formula	method	remark	net magnetization [μB per atom]
alpha-USi2	LDA	in its own antiferromagnetic order	0.00